With PBE, we obtain for orthorhombic TiNb2N3 (space group Immm) (-2% uniaxial strain along [001]) an a-axis lattice constant of 3.101 Å, a b of 4.371 Å, a c-axis lattice parameter of 9.147 Å, a theoretical density of 7.384 g/cm3, a mean nearest-neighbour distance of 2.150 Å and a shortest center-to-vertex distance in the Nb coordination polyhedron of 2.190 Å.